First-principles data

According to DFT-PBEsol, radium iridium platinum oxide (RaIrPtO$_{6}$) (P312) has a volume of 15.5 Å³/atom.